Simulation summary

revTPSS gives the (010) surface of YTaO4 (yttrium tantalate) [P21/c] (7.4 Å thin film) an EA of 3.80 eV. PBE+D3 predicts that the (0001) surface of corundum-type indium oxide (9.7 Å thin film) has an EA of 5.32 eV. When In2O3 (Ia-3) is measured, the electron affinity is 4.3 eV. GGA-PBEsol predicts that the (110) surface of Hg2SeTe [Pmc21] (7.7 Å thin film) has an EA of 4.48 eV. GGA-PBE gives the (010) surface of SnSiO4 [Cmmm] (9.8 Å thin film) an EA of 5.74 eV. GGA-PBEsol gives the (100) surface of In3PAs2 [Imm2] (4.3 Å thin film) an EA of 3.62 eV. DFT-LDA gives the (11-20) surface of Al5P4As [R3m] (5.9 Å thin film) an EA of 5.46 eV. PBE+D3 predicts that the (110) surface of orthorhombic tridymite (SiO2) [C2221] (13.2 Å film) has an EA of 4.64 eV. In the lab, SiO2 (amorphous) shows an electron affinity of 0.9 eV (298 K). r²SCAN predicts that the (10-10) surface of HfSiO4 (hafnium silicate) [P63mc] (5.1 Å thin film) has an EA of 2.70 eV. HSE06@PBE gives the (11-20) surface of InGaAlP3 [P3m1] (6.0 Å film) an EA of 4.62 eV. HSE06@PBE gives the (110) surface of chalcopyrite zinc tin phosphide [I-42d] (7.9 Å thin film) an EA of 4.28 eV. Experiment gives ZnSnP2 (chalcopyrite, I-42d) an electron affinity of 4.25 eV. GGA-PBE predicts that the (10-10) surface of wurtzite GaSb [P63mc] (3.8 Å film) has an EA of 3.79 eV. Measurements on GaSb (zinc blende, F-43m) find an electron affinity of 4.06 eV. rev-vdW-DF2 predicts that the (001) surface of SiGe [Pnma] (film thickness: 10.3 Å, termination: H) has an EA of 3.83 eV. GGA-PBEsol gives the (10-10) surface of Zn2SSe [P63mc] (13.4 Å film) an EA of 3.99 eV. DFT-LDA gives the (001) surface of scheelite-type NaO4I (8.5 Å thin film) an EA of 6.43 eV. HSE06@PBE gives a freestanding sheet of MoSeTe [P-3m1] (4 layers thick) an EA of 3.40 eV. PW91 gives the (11-20) surface of PbSn4S3Te2 [R3m] (8.6 Å thin film) an EA of 3.52 eV.